| Crystal | Case | Theory | Remark | Result |
|---|---|---|---|---|
| low-density amorphous InGaZnO₄ (4.75 g/cm³) | Zn atom (bonded to 4 O; 3.60 Å from the defect) at an O vacancy holding one H (charge +1; as H on metal; the missing O was bonded to 1 In, 1 Ga and 1 Zn; nearest metals In at 2.0 Å, Zn at 2.0 Å, Ga at 3.4 Å, In at 3.6 Å and Zn at 4.1 Å) | HSE06 on r2SCAN geometries | such values missed their lab check; a learned potential made the glass | nuclear quadrupole coupling constant C_Q of ⁶⁷Zn 18.0 MHz |
| amorphous multicomponent oxide with In, Ga and Zn cations in a mole ratio of 4:2:3 | Zn atom (bonded to 4 O; 3.20 Å from the defect) at an O vacancy (charge 0; the missing O was bonded to 1 In and 2 Ga; nearest metals Ga at 1.5 Å, In at 1.7 Å, Ga at 2.9 Å, In at 3.0 Å and Zn at 3.2 Å) | r²SCAN | such values missed their lab check; a learned potential made the glass | nuclear quadrupole coupling constant C_Q of ⁶⁷Zn 20.0 MHz; η_Q 0.42 |
| a-In-Zn-O (cation ratio In:Zn = 1:3) | Zn atom (bonded to 4 O; 2.14 Å from the defect) at interstitial H (charge +1; as a hydroxyl; nearest metals Zn at 2.1 Å, Zn at 2.4 Å, In at 2.6 Å, In at 2.7 Å and Zn at 2.7 Å) | LAK on r2SCAN geometries | such values missed their lab check; a learned potential made the glass; includes a lasting rearrangement of the glass | nuclear quadrupole coupling constant C_Q of ⁶⁷Zn -27.4 MHz |
| amorphous multicomponent oxide with In, Ga and Zn cations in a mole ratio of 1:1:2 | Zn atom (bonded to 4 O; 3.47 Å from the defect) at an O vacancy holding one H (charge +1; as H on metal; the missing O was bonded to 2 In and 2 Zn; nearest metals In at 1.9 Å, Zn at 2.5 Å, In at 2.6 Å, Zn at 3.0 Å and Zn at 3.4 Å) | HSE06 on r2SCAN geometries | such values missed their lab check; a learned potential made the glass | nuclear quadrupole coupling constant C_Q of ⁶⁷Zn 28.7 MHz |
| amorphous multicomponent oxide with In, Ga and Zn cations in a mole ratio of 3:1:1 | Zn atom (bonded to 4 O at 1.96 to 2.04 Å), pristine, quenched model 4 | HSE06 on r2SCAN geometries | such values missed their lab check; a learned potential made the glass | nuclear quadrupole coupling constant C_Q of ⁶⁷Zn 21.0 MHz |
| amorphous multicomponent oxide with In, Ga and Zn cations in a mole ratio of 1:2:1 | Zn atom (bonded to 4 O; 2.35 Å from the defect) at interstitial H (charge -1; as a hydroxyl; nearest metals Zn at 2.3 Å, Zn at 2.4 Å, Ga at 2.5 Å, In at 2.7 Å and In at 3.0 Å) | LAK on r2SCAN geometries | such values missed their lab check; a learned potential made the glass; metals trap two of the electrons, and in HSE06 such forms are almost never as stable as charge +1 | nuclear quadrupole coupling constant C_Q of ⁶⁷Zn 22.8 MHz |
| amorphous multicomponent oxide with In, Ga and Zn cations in a mole ratio of 2:1:2 | Zn atom (bonded to 4 O; 3.69 Å from the defect) at interstitial H (charge -1; as H on metal; nearest metals In at 1.9 Å, In at 2.0 Å, Zn at 3.1 Å, Zn at 3.3 Å and Zn at 3.5 Å) | r²SCAN | such values missed their lab check; a learned potential made the glass; usually not the lowest form at this charge; includes a lasting rearrangement of the glass | nuclear quadrupole coupling constant C_Q of ⁶⁷Zn 34.4 MHz; η_Q 0.77 |
| a-In-Zn-O (cation ratio In:Zn = 1:1) | Zn atom (bonded to 4 O; 3.84 Å from the defect) at an O vacancy holding two H (charge +2; as one H on metal and a hydroxyl; the missing O was bonded to 2 In and 1 Zn; nearest metals Zn at 1.9 Å, In at 2.0 Å, In at 2.3 Å, In at 3.2 Å and In at 3.4 Å) | HSE06 on r2SCAN geometries | such values missed their lab check; a learned potential made the glass | nuclear quadrupole coupling constant C_Q of ⁶⁷Zn 24.6 MHz |